First-principles data

crystal, space group, functional, volume [Å³/atom]
InGa2AlP4, C2, DFT (PBEsol), 21.4